First-principles data

With DFT (r2SCAN), we obtain for Tc<sub>2</sub>LuSiC (Immm) a formation energy of -0.45 eV per atom.
Calculations on the MgI<sub>2</sub>(0001)/rhombohedral MoS<sub>2</sub>(0001) heterointerface with r²SCAN+rVV10 with HSE06 band edges yield a valence offset (film less substrate) of -1.08 eV and a conduction offset (film less substrate) of 1.65 eV.
With DFT (r2SCAN), we obtain for Ru<sub>2</sub>Si/BP(110) an interface energy of 1.52 J/m².
Calculations on La3Au on amorphous HfO2 with DFT (r2SCAN) (remark: a learned potential made the glass) yield a work function of the parted electrode of 2.67 eV.
With r²SCAN+rVV10, we obtain for the Cr(110)/baddeleyite-type HfO<sub>2</sub>(001) interface (remark: this method failed a lab check: a work of adhesion's change between two substrates) a contact angle of 108 degrees.
With DFT (r2SCAN), we obtain for W3RuB2 (Fmm2) a formation energy of -0.25 eV per atom.
With r²SCAN+rVV10, we obtain for hexagonal Co(0001) grown on SrCO<sub>3</sub>(100) (remark: this method failed a lab check: work of separation) a work of separation of 0.829 J/m².
With DFT (r2SCAN), we obtain for Al<sub>3</sub>Ir<sub>2</sub>NiY<sub>3</sub> (P-62m) a formation energy of -0.84 eV per atom.
Calculations on monolayer BiOBr on Ru(0001) with r²SCAN+rVV10 yield a unrelaxed work of separation of 0.610 J/m², a spacing of 2.58 Å, a work function of the contact of 5.13 eV and a change of vacuum level on adding the sheet of -0.795 eV.
With r²SCAN+rVV10 with HSE06 band edges, we obtain for Pt(110) on a Si<sub>3</sub>Ge(112) [diamond structure (110)] substrate (remark: this method failed a lab check: a barrier's change between two metals on one substrate) an electron barrier of 0.592 eV and a hole barrier of 0.233 eV.
With r²SCAN+rVV10, we obtain for LaOCl(001) grown on PrOI(001) a work of separation of 0.367 J/m², a shortest distance across of 3.78 Å and an interface dipole of 0.451 eV.
Calculations on Dy<sub>2</sub>O<sub>3</sub>(110) grown on SrTiO<sub>3</sub>(110) with r²SCAN+rVV10 yield a work of separation of 1.37 J/m², a shortest distance across of 2.17 Å and an interface dipole of -0.556 eV.
With DFT (r2SCAN), we obtain for Al<sub>5</sub>Ni<sub>3</sub>Ta<sub>3</sub>Hf (Cm) a bulk modulus of 176 GPa.
Calculations on Fm-3m SrO(100) on P-3m1 SrMg2N2(10-11) with r²SCAN+rVV10 with HSE06 band edges yield a valence offset (film less substrate) of -1.81 eV and a conduction offset (film less substrate) of 0.0173 eV.
Calculations on PbTiO<sub>3</sub>/NaTa<sub>0.5</sub>Sb<sub>0.5</sub>O<sub>3</sub>, (001) orientation, at the in-plane lattice constant of AgNbO<sub>3</sub> with a dielectric-dependent hybrid with spin–orbit coupling yield a hole barrier from the first layer into the second of 1.63 eV, a computed first layer's gap of 2.46 eV and a computed second layer's gap of 5.12 eV.
Calculations on the MgS(100)/Lu<sub>2</sub>O<sub>3</sub>(100) heterointerface with r²SCAN+rVV10 with HSE06 band edges yield a valence offset (film less substrate) of 1.05 eV and a conduction offset (film less substrate) of -0.836 eV.
Calculations on SrF<sub>2</sub>(111) grown on PbS(100), fit 2 with r²SCAN+rVV10 yield a work of separation of 0.330 J/m², a shortest distance across of 2.76 Å and an interface dipole of -0.167 eV.
Calculations on Fm-3m Ag(110) on Im-3m Ta(110) with r²SCAN+rVV10 yield a work of separation of 3.09 J/m², a shortest distance across of 2.73 Å and a contact potential of -0.729 eV.
Calculations on infinite-layer CuSrO<sub>2</sub> with DFT (r2SCAN) yield a largest atomic moment of 0.46 μB, a magnetisation of 0.00 T and a lead of parallel spins over the best other order of -31 meV per magnetic atom.
Calculations on Fm-3m CaF2(110) on Cmcm DyCl3(010), fit 2 with r²SCAN+rVV10 with HSE06 band edges (remark: 4f levels left out) yield a valence offset (film less substrate) of -0.468 eV and a conduction offset (film less substrate) of 4.24 eV.
Calculations on SiGe (Ge fraction 0.96875)/GaAsSb (Sb fraction 0.25), (110) orientation, at the in-plane lattice constant of In<sub>0.125</sub>Ga<sub>0.875</sub>As with HSE06 with spin–orbit coupling yield a hole barrier from the first layer into the second of 0.269 eV, a computed first layer's gap of 0.546 eV and a computed second layer's gap of 0.928 eV.
With DFT (r2SCAN), we obtain for HfB (Cmcm) a formation energy of -0.79 eV per atom. When HfB (phase not stated) is measured, the formation enthalpy is -47 kcal/mol (298 K).
Calculations on α-Zr<sub>5</sub>Si<sub>4</sub> with DFT (r2SCAN) yield a shear modulus of 89 GPa and a Young's modulus of 220 GPa.
With r²SCAN+rVV10, we obtain for the Mo(110)/rutile-type TiO<sub>2</sub>(101) interface a spacing of 1.46 Å.